[r2SCAN+rVV10] Li2ZrF6 (P-31m): formation energy = -3.7 eV/atom
[r²SCAN] Ac₂OsSiAs (P4/nmm): formation energy = -1.1 eV/atom
[r²SCAN] SrBeO₂ (I-42d), (1 0 0)-oriented surface: surface energy = 0.3 J/m2
[optB86b-vdW] Mg₂SCl₂ (R-3m): formation energy = -1.9 eV/atom
[r²SCAN] YSc₄CO₄ (I4/m), (1 1 0)-oriented surface: work function = 2.5 eV
[r2SCAN+rVV10] Be(OH)₂ (beryllium hydroxide) (Cmc2₁): magnetic moment = 0.0 μB/atom
[r²SCAN] ReRh₂Ir (P6₃/mmc): volume = 14 Å³/atom
[r2SCAN+rVV10] Sr2SnF6 (Cmcm): volume = 17 Å³/atom
[r2SCAN+rVV10] CaNiH3 (Pm-3m): magnetic moment = 0.0 μB/atom
[r2SCAN+rVV10] InCl (Cmcm): calculated band gap = 1.1 eV
[VASP (PBEsol with hybrid band edges)] aluminum-doped 4H-SiC with a doping concentration of 10^19.95 cm⁻³, grown at 2200 °C and anion share 1: log10 of the holes per cm³ = 17.56, acceptor level = 0.354 eV, supersaturation = -0.329 eV
[r²SCAN] Rh₂CuGa (Fm-3m): density = 10.77 g/cm³, energy above competing phases = 18 meV/atom, cohesive energy = 4.81 eV/atom, states at Fermi level = 0.80 per eV per atom